Calculations on Vac_N-Vac_B in boron nitride (space group F-43m, No. 216) (charge -1, spin 1/2, about Cs symmetry, nucleus: B with 4 N at 1.51 to 1.59 Å, 1.51 Å from the atom with the most spin) with DD-PBE0 on HSE06 geometries yield an isotropic ¹¹B hyperfine coupling a of -17.8 MHz, an axial ¹¹B hyperfine coupling b (A∥ = a + 2b) of 2.59 MHz, a quadrupole coupling eQVzz/h of ¹¹B of 0.48 MHz and a net spin on the atom (in its Voronoi cell) of -0.007 electrons.
With PBEsol on HSE06 geometries, we obtain for B_C in 4H-carborundum (space group P6₃mc, No. 186) (4H polytype, charge 0, spin 1/2, on the quasi-cubic site of C, about C1 symmetry, nucleus: B with 4 Si at 1.92 to 1.99 Å, part of the defect and with the most spin) an isotropic ¹¹B hyperfine coupling a of 7.91 MHz, an axial ¹¹B hyperfine coupling b (A∥ = a + 2b) of 16.5 MHz, a quadrupole coupling eQVzz/h of ¹¹B of 1.44 MHz and a net spin on the atom (in its Voronoi cell) of 0.237 electrons.
With PBEsol on HSE06 geometries, we obtain for P_Si-B_Si in α-quartz silicon(IV) oxide (space group P3₂21, No. 154) (charge +1, spin 1/2, about C1 symmetry, nucleus: B with 4 O at 1.39 to 1.51 Å, part of the defect, 1.47 Å from the atom with the most spin) an isotropic ¹¹B hyperfine coupling a of -14.1 MHz, an axial ¹¹B hyperfine coupling b (A∥ = a + 2b) of -2.05 MHz, a quadrupole coupling eQVzz/h of ¹¹B of -0.98 MHz and a net spin on the atom (in its Voronoi cell) of -0.011 electrons.
With DD-PBE0 on HSE06 geometries, we obtain for B on Hf's site in monoclinic HfO2 (space group P21/c) (charge 0, spin 1/2, about C1 symmetry, nucleus: B with 3 O at 1.37 to 1.40 Å and 1 Hf at 2.54 Å, part of the defect, 3.39 Å from the atom with the most spin) an isotropic ¹¹B hyperfine coupling a of -0.02 MHz, an axial ¹¹B hyperfine coupling b (A∥ = a + 2b) of 0.52 MHz, a quadrupole coupling eQVzz/h of ¹¹B of 3.44 MHz and a net spin on the atom (in its Voronoi cell) of 0.000 electrons.